{"compound": "In3Al2BP6", "space_group": "P3m1", "method": "optPBE-vdW", "formation energy [eV per atom]": -0.22}
{"compound": "MgV2O4", "space_group": "Cmcm, No. 63", "system": "spins antiparallel between neighbouring (010) planes", "method": "BEEF-vdW", "theoretical band gap [eV]": 0.00}
{"compound": "Ca3Ag4In2", "space_group": "C2/m, No. 12", "system": "-1.2% uniaxial strain parallel to [100]", "method": "r2SCAN", "volume [Å³ per atom]": 24.5}
{"compound": "indium antimonide (InSb)", "space_group": "Pmna, No. 53", "method": "r2SCAN+SOC", "density of states within about 0.4 eV of the Fermi level [states/eV per atom]": 0.496}